{"compound": "CdGa2SnO6", "space_group": "C2/c", "method": "r²SCAN", "theoretical minimum direct band gap [eV]": 2.453}
{"compound": "CsHgInCl6", "space_group": "P312", "system": "(11-20) surface, 13.5 Å film", "method": "HISS", "theoretical minimum direct band gap [eV]": 4.947}
{"compound": "YInSe3", "space_group": "P21/m", "system": "(100) face, d_slab = 13.9 Å", "method": "HSE", "theoretical minimum direct band gap [eV]": 2.591}
{"compound": "CsK4H5", "space_group": "C2/m", "system": "(110) face, d_slab = 11.5 Å", "method": "HSEsol", "theoretical minimum direct band gap [eV]": 3.103}